Computed values

When W on Ta's site in B-Ta2O5 in C2/c is calculated with r²SCAN, the shortest W–O bond length, q = -3 is 1.97 Å and the W off-site displacement, q = -3 is 0.29 Å.
When the reaction Zn(NH3)* + 2 F* → Zn vacancy + ZnF2(NH3)(g) at a top Zn atom (originally bonded to 4 F and 1 O) on fluorinated wurtzite ZnO(10-10) with 11.9 F/nm² (1.34 nm² cell) is calculated with r2SCAN+rVV10 (remark: not checked against measurements; the surface is metastable, as it has a lower form), the E_des of the etch product is 2.93 eV.
When the gas-phase dissociative electron attachment e⁻ + AlH2Me → AlHMe + H⁻ is calculated with PBE0-D3(BJ)//ωB97X-D3(BJ) (remark: not checked against measurements), the 0 K thermochemical threshold energy is 2.81 eV.
When an inhibitor layer of (dimethylamino)trimethylsilane (bound by SiMe3(NMe2) → SiC5H14N* + ½ H2) on bare Cu(111) (1.48 nm² cell) is calculated with rev-vdW-DF2//r2SCAN+rVV10 (remark: r2SCAN+rVV10 missed its lab check on layers' densities and losses; the full layer is unfavourable at 200 °C and 100 Pa; the full layer's count is a toss-up; this layer may not form), the differential adsorption reaction energy per molecule, 2 → 2.7 molecules/nm² (negative = exothermic) is 0.39 eV and the differential adsorption reaction energy per molecule, 2.7 → 3.4 molecules/nm² (negative = exothermic) is 1.80 eV.
We ran r²SCAN on a molecule of N2 occupying an interstice in an amorphous oxide of Ga and Zn in the atomic ratio 1:1 (at a site beside a void where it rests at charge 0 as an N2 molecule, with N bonded to no metal, and N bonded to Zn at 2.29 Å, Fermi level at the conduction band minimum, against N2 gas) (remark: a learned potential made the glass; not checked against measurements; without dispersion; one site in one model) and found that its formation energy in charge state 0 is 1.35 eV.
We ran PBE0-D3(BJ)//ωB97X-D3(BJ) on the gas-phase dissociative electron attachment e⁻ + CF3C≡CF → CF3 + C2F⁻ (parent molecule: tetrafluoropropyne) (remark: not checked against measurements) and found that its 0 K thermochemical threshold energy is 2.23 eV.
We ran PBEsol on r2SCAN geometries on a copper dopant on a tungsten site in tetragonal tungsten silicide in I4/mmm (remark: not checked against measurements; may not be converged with the cell's size) and found that its solution energy of Cu relative to bulk Cu and bulk W is 2.88 eV.
When Be-doped m-ZrO2 (P21/c), 3.12 cat% Be, with 1.56% compensating O vacancies (clamped to the polar phase's (111) plane at 0% biaxial strain, in its own lowest orientation, one quasi-random Zr31BeO63 cell) is calculated with r2SCAN+rVV10 (remark: the monoclinic phase is strongly distorted), the calculated density is 5.638 g/cm3 and the effective polar phonon frequency is 278 cm-1.
We ran GGA-PBEsol on Ca and Hf co-doped wurtzite AlN (16.7% and 16.7% of cation sites, respectively) ((0001) film at +3% biaxial strain, one quasi-random Al32Ca8Hf8N48 cell) (remark: not checked against measurements) and found that its cell length a is 3.402 Å and its c-axis lattice constant is 4.948 Å.
We ran HISS on C_i near the SiO2/4H-SiC interface, polar (0001) and (000-1) faces (0.6 Å into the amorphous SiO2 from interface 2, the C face, (000-1), of 4H-SiC against SiO2, bonded to 1 C + 2 O at charge +2, bonded to 1 C + 1 H + 1 O + 1 Si at charge -2) (remark: one site in one model; one charge is only metastable; includes a wider rearrangement of the stack; the defect moves or rebonds away from this site; the same calculation in HSE06 missed its lab check) and found that its -1/-2 CTL referenced to the 4H-SiC VBM is 4.06 eV.
When the Cl adatom on Si-terminated TiSi(210) (lattice parameters b < c < a) is calculated with detailed balance with unit sticking on rev-vdW-DF2 (remark: this method missed its lab check on binding energies), the log10(k_des/s⁻¹) at 200 °C is -25.4, the log10(k_des/s⁻¹) at 300 °C is -18.5 and the log10(k_des/s⁻¹) at 400 °C is -13.7.
We ran DD-PBE0 on HSE06 geometries on a vacancy of O next to interstitial H in HfZrO4 in Pc (polar orthorhombic phase, Hf and Zr in alternate (001) planes, charge -2, spin 1/2, on the O site with 1 Hf and 2 Zr at a mean 2.11 Å, about C1 symmetry, nucleus: H with 2 Zr at 1.99 to 2.10 Å and 1 Hf at 2.02 Å, part of the defect, 1.99 Å from the atom with the most spin) and found that its isotropic ¹H HFCC a_iso is -23.2 MHz, its ¹H dipolar hyperfine coupling T (A∥ = a_iso + 2T) is 8.58 MHz and its spin density integrated over the atom's Voronoi cell is 0.118 electrons.
When a surface Si atom (bonded to N and 2 Si, and to O of the adsorbate; 1.8 Å below the adsorbate-free surface's top heavy atom) beside reacted MoO2Cl2 (split into Cl2MoO (on N) and O (on Si)) on dimerized Si(100) (2×1) fully covered by NH2/H pairs, one per dimer, with the NH2 groups in line along one side of the row (coverage 0.85 per nm²) is calculated with PBEsol ΔSCF on r2SCAN+rVV10 geometries (remark: its lab check passed, but had no case like this; other products may be lower), the Si 2p3/2 binding energy (referenced to the vacuum level of the adsorbate-free surface, calibrated to one measured line) is 104.78 eV and the silicon 2p3/2 core-electron binding energy shift (ΔCEBE) from the same level in the substrate is 1.39 eV.
We ran DD-PBE0 on HSE06 geometries on interstitial Fe in α-Al2O3 in R-3c (charge 0, spin 1, about S6 symmetry, nucleus: Al with 6 O at 1.87 to 2.05 Å and 1 Fe at 2.13 Å, 2.13 Å from the atom with the most spin, mean of 2 alike) and found that its e²qQ/h of ²⁷Al is -10.8 MHz and its spin density integrated over the atom's Voronoi cell is -0.032 electrons.
We ran RPBE//rev-vdW-DF2 on CH3Cl* → CH3* + Cl* on Mo(110) and found that its energy barrier for the surface reaction from the adsorbed initial state is 0.28 eV and its Ea,app (from the gas-phase reactant) is 0.27 eV.
We ran HSE on interstitial molecular O2 in amorphous In-Ga-Zn-O with In:Ga:Zn of 4:2:3 (mean over sites beside voids) (remark: a learned potential made the glass; not checked against measurements, and a related check on crystals missed) and found that its charge-state transition level (1−/2−) under the CBM is 0.28 eV, its charge-state transition level (0/2−) under the CBM is 0.54 eV and its charge-state transition level (0/1−) under the CBM is 0.79 eV.
We ran DD-PBE0 on interstitial hydrogen in amorphous indium gallium zinc oxide (In:Ga:Zn = 2:1:3) (mean over sites) (remark: a learned potential made the glass; not checked against measurements; leaves out levels buried in the valence band, so may be too shallow; some of its traps are shallow in r2SCAN, and may ionise in a larger cell) and found that its filled Kohn-Sham defect level relative to the conduction band minimum (charge -1, as a hydroxyl beside two trapped electrons) is -1.41 eV.
We ran transition-state theory on rev-vdW-DF2//r2SCAN+rVV10 on the reaction [C4H10O3P]* + Ru(PhEt)(Et-chd) → [C4H10O3P]Ru(PhEt)* + Et-chd (Ru(PhEt)(Et-chd) = (1-ethyl-1,4-cyclohexadiene)(ethylbenzene)ruthenium) at a full inhibitor layer of butylphosphonic acid (bound by BuPO3H2 → PC4H10O3* + ½ H2; 5.6 per nm²) on bare TiN(100) (1.78 nm² cell, gas at 10 Pa) (remark: not checked against measurements; from a constrained structure, not a true saddle; its electronic state is in doubt; with estimated vibrations) and found that its Arrhenius activation energy Ea with the adsorbed state as initial state, T = 250 °C is 9.14 eV and its log10 of the surface reaction rate constant relative to the adsorbed state, k in s⁻¹, T = 250 °C is -74.1.
We ran LAK ΔSCF on r2SCAN geometries on the nearest metal to an H on metal at an O vacancy holding one H (charge +1) in a-GaZnO (Ga:Zn = 2:1) (remark: not checked against measurements; a learned potential made the glass; without the cell's charged background, about 0.2 eV higher per unit of positive charge; some sites include a lasting rearrangement of the glass) and found that its average Ga 2p binding energy shift for 6 sites occupied by Ga, with respect to the Ga average in the defect-free film is -0.10 eV, its lower end of the range of Ga 2p binding-energy shifts ΔEb at 6 Ga sites (zero at the Ga mean of the film without defects) is -0.97 eV and its maximum ΔEB(Ga 2p) over 6 Ga-occupied sites, referenced to the mean for Ga in the defect-free film is 0.48 eV.
When an O atom (bonded to 2 In and 2 Zn; 2.60 Å from the defect) at an O vacancy holding one H (charge +1; as H on metal; the missing O was bonded to 2 Ga and 1 Zn; nearest metals Ga at 1.7 Å, Ga at 1.9 Å, Zn at 2.0 Å, In at 3.2 Å and Zn at 3.4 Å) in amorphous In-Ga-Zn oxide (In:Ga:Zn = 1:1:2) is calculated with r²SCAN (remark: such values missed their lab check; a learned potential made the glass), the electric quadrupole coupling constant C_Q of the O-17 nucleus is 1.87 MHz and the asymmetry ηQ of the quadrupole coupling tensor is 0.81.
When a 4-layer stack of BN in Ab Bc Ca Ac stacking (sites lettered from the bottom, anions in capitals) is calculated with optB86b-vdW (remark: not checked against measurements), the cell parameter a (kept at the isolated-layer value) is 2.510 Å, the interlayer binding energy Eb per interface is 25.25 meV/Å^2, the potential step (top vacuum minus bottom vacuum) is 289.5 mV and the out-of-plane polarization P_2D (positive upward) is 2.563 pC/m.
When bis(ethylcyclopentadienyl)ruthenium adsorbed on a full inhibitor layer of acetylacetone (enol) (bound by Hacac → C5H7O2* + H*; 0.7 per nm²) on OH-terminated amorphous SiO2 (4.1 OH nm⁻²) (1.45 nm² cell) is calculated with ωB97M-V//r2SCAN+rVV10 (remark: not checked against measurements; one patch of a glass that a learned potential made; the slab has a lower form), the E_ads of the molecule (negative = bound) is -1.12 eV.
When the aqueous cleavage of the Al-N bond of Al(OH)2(H2O)-NHAl(OH)2(H2O) (a cluster model of AlN) by H2SO4 (3 further explicit waters, etchant at 1 mol/L, its parts already together, a path on which the metal first binds the new group) is calculated with LC-ωPBE-D3(BJ)/SMD//B3LYP-D4 (remark: this method missed its lab check; includes the metal's uptake of water; the metal may hold too few waters; forms with a further bridge, which can be much lower, were left out), the free energy of the pre-reaction complex with respect to the isolated reactants at 25 °C is -35.8 kJ mol⁻¹, the free energy of TS1 (Al–O formation with H transfer) relative to the isolated reactants at 25 °C is -25.7 kJ mol⁻¹, the Gibbs energy with respect to the infinitely separated reactants of the intermediate with the bond intact and a new group other than water coordinated to the metal at 25 °C is -94.5 kJ mol⁻¹, the Gibbs energy of the Al–N cleavage transition state (TS2) at 25 °C measured from the reactants at infinite separation is -2.3 kJ mol⁻¹ and the G(product complex) − G(separated reactants) at 25 °C is -94.8 kJ mol⁻¹.
When a Ni atom (in C3NiO3; bonded to 3 C, and to Si and 2 Ni of the surface) of reacted Ni(CO)4 (split into C3NiO3 (on Ni and Si) and CO (on Ni)) on NiSi(010) (clean surface, Pnma indexing, b = shortest axis) (coverage 0.89 per nm²) is calculated with PBEsol ΔSCF on r2SCAN+rVV10 geometries (remark: not checked against measurements; the thin slab distorts; the surface is metastable, as it has a lower form; other products may be lower; less sure for a transition metal in a compound), the ΔEB(Ni 2p3/2) relative to Ni bound to 4 C in Ni(CO)4(g), with the adsorbate-free work function φ added to the Fermi-referenced EB is -2.90 eV.